When NaNCO (R3m, rhombohedral) is calculated with DFT (LDA), the hole mass (harmonic mean over directions) is 2.101 m_e.

We ran PET-OMat-S (machine-learned potential) on magnesium lead selenide (MgPbSe2) (P4/mmm, tetragonal) and found that its volume is 26.2 Å³ per atom.